Calculated properties

HSE06 gives monoclinic W4SeTe7 in Cm a calculated bandgap energy of 1.2 eV.
HSE06 gives Ca2NH in P-3m1 a calculated bandgap energy of 2.6 eV.
MS2 gives trigonal Be2SrP2 in P-3m1 a calculated bandgap energy of 1.0 eV.
DD-PBE0 gives BaCaBiF in P4/nmm a calculated bandgap energy of 1.8 eV.
HSE06 predicts that cubic Sc3LaN4 in P-43m has a calculated bandgap energy of 3.2 eV.
DD-r2SCANH gives MgCdNb2S7 in C2 a calculated bandgap energy of 1.3 eV.
LDA predicts that tetragonal SnAgZr in I4mm has a calculated bandgap energy of 0.0 eV.
DD-PBE0 gives monoclinic Al2Ga2Te3S3 in Cm a calculated bandgap energy of 1.7 eV.
r2SCAN gives Zn4O3S in I-42m (at 8 GPa) a calculated bandgap energy of 1.4 eV.
HSE06 gives Ta3Nb3As3Sb2P in C2 (-2.25% biaxial strain in the (001) plane, other dimensions held) a calculated bandgap energy of 0.0 eV.
DD-PBE0 gives orthorhombic ZnCaBaTe3 in Cmcm (shear strain of +6.75% between the [001] and [100] directions) a calculated bandgap energy of 2.1 eV.
optB88-vdW gives cubic La3CdO in Pm-3m (+2% axial strain in the [110] direction) a calculated bandgap energy of 0.0 eV.
SCAN predicts that tetragonal In2NAs in P-4m2 ((001)-plane biaxial strain: -1.6%) has a calculated bandgap energy of 0.0 eV.
HISS gives triclinic LuK3BrCl5 in P1 a calculated bandgap energy of 6.8 eV.
HISS predicts that monoclinic CdRbClBr2 in P2_1/m (+1.5% (001) biaxial strain, out-of-plane dimension fixed) has a calculated bandgap energy of 4.8 eV.
LDA predicts that trigonal Y4Sb2S3 in P-3m1 has a calculated bandgap energy of 0.0 eV.
HSE06 predicts that AuB in I4/mmm (on the lattice of PtB) has a calculated bandgap energy of 0.0 eV.
LDA gives Sn2SiC in P3m1 (+1% uniaxial strain along [0001]) a calculated bandgap energy of 0.0 eV.
HSE06 gives rhombohedral InScN2 in R-3m a calculated bandgap energy of 3.1 eV.
HSE06 gives rhombohedral In2SrP2 in R-3m a calculated bandgap energy of 0.9 eV.
HSE06 gives Rb2ThCl4IBr in Cm a calculated bandgap energy of 5.5 eV.
rVV10 gives monoclinic BiGa2SbSe4Te2 in Cm a calculated bandgap energy of 0.0 eV.
r2SCAN+SOC predicts that cubic GaPdRhMg in F-43m has a calculated bandgap energy of 0.0 eV.
HSE03 predicts that tetragonal VBa2O4 in I4/mmm ((100)-plane biaxial strain: +3%) has a calculated bandgap energy of 2.0 eV.
HSE06 gives tetragonal CdMgSe2 in P4/mmm a calculated bandgap energy of 0.4 eV.
DD-RSH-CAM+SOC predicts that tetragonal AgLaOSe in P4/nmm (+2% axial strain in the [001] direction) has a calculated bandgap energy of 2.4 eV.
HISS predicts that tetragonal PdNiNb2Hf2 in P4mm has a calculated bandgap energy of 0.0 eV.
HSE06 predicts that rhombohedral Sn3Si5Ge8 in R3m has a calculated bandgap energy of 0.3 eV.
r2SCAN+rVV10 predicts that rhombohedral CdMgSeTe in R3m has a calculated bandgap energy of 1.5 eV.
r2SCAN gives monoclinic Sn2Cu2Ca in C2/m (at the lattice parameters of SrCu2Sn2) a calculated bandgap energy of 0.0 eV.
r2SCAN+SOC gives trigonal VNbTa3N5 in P3m1 a calculated bandgap energy of 0.0 eV.
r2SCAN+SOC gives trigonal WV2TiN4 in P3m1 a calculated bandgap energy of 0.0 eV.